HSE06 ΔSCF on r2SCAN geometries run on amorphous ternary oxide containing indium and zinc in a mole ratio of 1 to 2, Zn atom (neighbours O at 2.06, 2.08, 2.10 and 2.12 Å; H at 1.72 Å; nearest metal Zn at 2.93 Å; 1.72 Å from the defect) at an O vacancy with one H 2.9 Å away (charge -1; as H on metal; the missing O was bonded to 4 Zn; the metals nearest to the vacant site are Zn at 1.5 Å, Zn at 1.6 Å, Zn at 1.8 Å, Zn at 2.3 Å and Zn at 3.2 Å) (remark: not checked against measurements; a learned potential made the glass; it may ionize in a larger cell; metals trap two of the electrons, and in HSE06 such forms are almost never as stable as charge +1; without the cell's charged background, about 0.2 eV higher per unit of positive charge) finished: Zn 2p BE shift vs. mean Zn BE of the defect-free film = -0.37 eV